Simulation summary

According to HSE06+D3, SbAs3Se6 [Pmc21] has a volumetric mass density of 5.338 g/cm3, a mean NN distance of 2.455 angstrom, an a-axis lattice constant of 3.753 angstrom, a lattice constant b of 11.12 angstrom, a c-axis length of 12.22 angstrom and a mean interatomic distance between antimony and its 3 nearest neighbouring atoms of 2.708 angstrom.
According to DFT (r2SCAN), V2PdNi [Cmmm] has a volumetric mass density of 8.703 g/cm3, a mean NN distance of 2.572 angstrom and a mean interatomic distance between nickel and its 12 nearest neighbouring atoms of 2.623 angstrom.
According to DFT (r2SCAN), BaSrY2O5 [Cm] has a volumetric mass density of 5.309 g/cm3, a mean NN distance of 2.316 angstrom, an a-axis lattice constant of 12.24 angstrom, a lattice constant b of 4.259 angstrom, a c-axis length of 7.032 angstrom and a β (conventional cell) of 124.5 °.
At the DFT (r2SCAN) level, Hf3CP [Cmcm] shows a volumetric mass density of 12.11 g/cm3, a mean NN distance of 2.339 angstrom, an a-axis lattice constant of 3.411 angstrom, a lattice constant b of 10.89 angstrom, a c-axis length of 8.543 angstrom and a mean interatomic distance between hafnium and its 2 nearest neighbouring atoms of 2.278 angstrom.
At the DFT (r2SCAN) level, Ca2PdPtIn [C2] shows a volumetric mass density of 7.245 g/cm3, a mean NN distance of 2.821 angstrom, an a-axis lattice constant of 10.14 angstrom, a lattice constant b of 5.702 angstrom, a c-axis length of 8.137 angstrom and a β (conventional cell) of 104.7 °.
According to DFT-PBEsol, MgCe6Sn [P4/mmm] has a volumetric mass density of 7.937 g/cm3, a mean NN distance of 3.299 angstrom, an a-axis lattice constant of 4.691 angstrom, a c-axis length of 9.355 angstrom and a mean interatomic distance between cerium and its 12 nearest neighbouring atoms of 3.314 angstrom.
According to DFT (r2SCAN), ordered Hf0.75Zr0.25PtPd2 [I4/mmm] has a volumetric mass density of 14.73 g/cm3, a mean NN distance of 2.802 angstrom, an a-axis lattice constant of 7.939 angstrom, a c-axis length of 8.077 angstrom, a mean interatomic distance between hafnium and its 12 nearest neighbouring atoms of 2.821 angstrom and a mean interatomic distance between zirconium and its 12 nearest neighbouring atoms of 2.829 angstrom.
At the hybrid DFT (HSE06) level, CuAgB2C8N8 [F-43m] shows a volumetric mass density of 1.881 g/cm3, a mean NN distance of 1.292 angstrom, an a-axis lattice constant of 11.23 angstrom, a mean interatomic distance between copper and its 4 nearest neighbouring atoms of 2.096 angstrom and a mean interatomic distance between silver and its 4 nearest neighbouring atoms of 2.159 angstrom.